{"formula": "B1 magnesium monoxide", "case": "C_O, net spin moment: 2 μB for charge +2, 3 μB for charge +1", "xc": "r²SCAN", "remark": "one charge is never the lowest (negative U); from an extrapolated curve; such values missed their lab check", "relaxation energy in charge state +2, from the equilibrium geometry of charge state +1 [eV]": 2.15, "relaxation energy in charge state +1, from the equilibrium geometry of charge state +2 [eV]": 5.94}
{"formula": "4H-carborundum", "case": "(V_Si–Cl_C) defect complex, at the h site of C and the k site of Si, spin moment 1 μB in charge state 0 and 0 μB in charge state -1", "xc": "HSE", "remark": "such values missed their lab check", "relaxation energy in charge state 0, from the equilibrium geometry of charge state -1 [eV]": 0.35, "Huang–Rhys factor for lattice relaxation after the charge-state change -1 → 0, evaluated in charge state 0": 5.1, "effective vibrational energy ħΩ of the charge 0 state along the 0/-1 configuration coordinate [meV]": 60, "relaxation energy in charge state -1, from the equilibrium geometry of charge state 0 [eV]": 0.40, "Huang–Rhys factor for lattice relaxation after the charge-state change 0 → -1, evaluated in charge state -1": 5.5, "effective vibrational energy ħΩ of the charge -1 state along the 0/-1 configuration coordinate [meV]": 65}
{"formula": "α-Al2O3", "sg": "R-3c", "case": "Mn on Al's site, net spin 4 μB at charge 0 and 5 μB at charge -1", "xc": "HISS", "remark": "such values missed their lab check", "relaxation energy in charge state 0, from the equilibrium geometry of charge state -1 [eV]": 1.73, "Huang–Rhys factor for lattice relaxation after the charge-state change -1 → 0, evaluated in charge state 0": 27, "effective vibrational energy ħΩ of the charge 0 state along the 0/-1 configuration coordinate [meV]": 56, "relaxation energy in charge state -1, from the equilibrium geometry of charge state 0 [eV]": 1.84, "Huang–Rhys factor for lattice relaxation after the charge-state change 0 → -1, evaluated in charge state -1": 32, "effective vibrational energy ħΩ of the charge -1 state along the 0/-1 configuration coordinate [meV]": 52}
{"formula": "wurtzite zinc monoxide", "case": "(V_O–Ga_Zn) defect complex, spin-polarized, total moment 0 μB at charge state +3 and 1 μB at charge state +2, not the lowest-energy structure but a metastable one at charge state +3", "xc": "r²SCAN", "remark": "one charge is never the lowest (negative U); the pair isn't bound at some charges; such values missed their lab check", "relaxation energy in charge state +3, from the equilibrium geometry of charge state +2 [eV]": 1.04, "Huang–Rhys factor for lattice relaxation after the charge-state change +2 → +3, evaluated in charge state +3": 61, "effective vibrational energy ħΩ of the charge +3 state along the +3/+2 configuration coordinate [meV]": 14, "effective vibrational energy ħΩ of the charge +2 state along the +3/+2 configuration coordinate [meV]": 18}
{"formula": "monoclinic hafnium(IV) oxide", "sg": "P21/c", "case": "(La_Hf–C_O) defect complex, O sublattice position coordinated by 4 Hf atoms, mean separation 2.20 Å, total spin magnetization 0 μB (charge state -1), 1 μB (charge state -2), metastable state of the -2 defect", "xc": "HSE", "remark": "a lower electronic state was found; such values missed their lab check", "relaxation energy in charge state -1, from the equilibrium geometry of charge state -2 [eV]": 2.05, "Huang–Rhys factor for lattice relaxation after the charge-state change -2 → -1, evaluated in charge state -1": 51, "effective vibrational energy ħΩ of the charge -1 state along the -1/-2 configuration coordinate [meV]": 37, "effective vibrational energy ħΩ of the charge -2 state along the -1/-2 configuration coordinate [meV]": 27}
{"formula": "InGaZnO4 (indium gallium zinc oxide)", "sg": "P2/m", "case": "(Zn_Ga–N_O) defect complex, cation-ordered model, O sublattice site surrounded by 2 Ga + 2 Zn at 1.99 Å on average, spin moment 2 μB at charge +2 and 1 μB at charge +1, higher-energy local minimum at charge +2", "xc": "DD-r²SCAN", "remark": "one charge is never the lowest (negative U); such values missed their lab check", "relaxation energy in charge state +2, from the equilibrium geometry of charge state +1 [eV]": 1.36, "Huang–Rhys factor for lattice relaxation after the charge-state change +1 → +2, evaluated in charge state +2": 51, "effective vibrational energy ħΩ of the charge +2 state along the +2/+1 configuration coordinate [meV]": 23, "relaxation energy in charge state +1, from the equilibrium geometry of charge state +2 [eV]": 1.52, "Huang–Rhys factor for lattice relaxation after the charge-state change +2 → +1, evaluated in charge state +1": 56, "effective vibrational energy ħΩ of the charge +1 state along the +2/+1 configuration coordinate [meV]": 24}
{"formula": "zinc-blende Ge0.5Si0.5", "sg": "F-43m", "case": "Ir_Si", "xc": "r²SCAN with HSE06 band edges", "remark": "unreliable, as a larger cell changes the relaxation energy greatly", "Franck-Condon shift dFC for capture of an electron by a center of charge +1 [eV]": 0.15, "average phonon energy ⟨ħω⟩ for electron trapping at a defect of charge +1 [meV]": 28}
{"formula": "wurtzite aluminium nitride", "case": "Cl_N, net spin moment: 0 μB for charge +2, 1 μB for charge +1", "xc": "HSE", "remark": "from an extrapolated curve; such values missed their lab check", "relaxation energy in charge state +1, from the equilibrium geometry of charge state +2 [eV]": 1.09, "Huang–Rhys factor for lattice relaxation after the charge-state change +2 → +1, evaluated in charge state +1": 18}
{"formula": "zinc-blende GaAs", "sg": "F-43m", "case": "Cl on As's site, net spin 0 μB at charge +2 and 1 μB at charge +1", "xc": "HSE", "remark": "one charge is never the lowest (negative U); such values missed their lab check", "relaxation energy in charge state +2, from the equilibrium geometry of charge state +1 [eV]": 0.51, "Huang–Rhys factor for lattice relaxation after the charge-state change +1 → +2, evaluated in charge state +2": 33, "effective vibrational energy ħΩ of the charge +2 state along the +2/+1 configuration coordinate [meV]": 15, "relaxation energy in charge state +1, from the equilibrium geometry of charge state +2 [eV]": 0.11, "Huang–Rhys factor for lattice relaxation after the charge-state change +2 → +1, evaluated in charge state +1": 8.5, "effective vibrational energy ħΩ of the charge +1 state along the +2/+1 configuration coordinate [meV]": 12}
{"formula": "low quartz (silicon(IV) oxide)", "case": "(V_O–Mg_Si) defect complex, spin-polarized, total moment 0 μB at charge state +2 and 1 μB at charge state +1, not the lowest-energy structure but a metastable one at charge state +1", "xc": "r²SCAN", "remark": "it has rearranged away from the named sites; an unsure charge correction; such values missed their lab check", "relaxation energy in charge state +1, from the equilibrium geometry of charge state +2 [eV]": 4.38}